DFT results

Calculations on Ga replacing Al in Al2CuIr (space group No. 225) (1/16 substitution) with AM05 yield a density of states within about 0.4 eV of the Fermi energy of 0.375 states/eV per atom. With vdW-DF, we obtain for Al replacing Ge (3-fold site) in Ge2SbSe3 (space group No. 2) (1/12 substitution) a density of states within about 0.4 eV of the Fermi energy of 0.232 states/eV per atom. With r2SCAN meta-GGA, we obtain for a (11-20) slab of AlBN2 (space group No. 160) (t_film = 7.1 Å) a valence band maximum below the vacuum level of 5.00 eV. With HSE06 hybrid DFT, we obtain for a (1 1 0) slab of Hf2PdPt3 (space group No. 99) (t_film = 9.7 Å) a work function Φ of 4.34 eV.